Simulation summary

DFT (LDA) predicts that ZnAuTi2 in I4/mmm (cell parameters taken from Ti2PdZn) has a mean density of states in a window of roughly ±0.2 eV centred on E_F of 1.028 states/eV per atom and a mean carrier speed at the Fermi energy of 4.119 10⁵ m/s.